First-principles data

HSE06 gives the chlorine–oxygen complex (Cl_{O}–Oᵢ) in m-ZrO₂ (charge -2, spin 1/2, on the O site with 3 Zr at a mean 2.09 Å, about C1 symmetry) a total spin-up minus spin-down population of the Cl atoms of 0.01 electrons, a total spin-up minus spin-down population of the O atoms of 0.27 electrons and a total spin-up minus spin-down population of the Zr atoms of 0.71 electrons.